Simulation summary

| formula | symmetry | theory | computed E_gap [eV] |
|---|---|---|---|
| IrTeI | Pnma | HSE06 | 1.5 |
| CsTl2GaF6 | F-43m | HSE06 | 5.2 |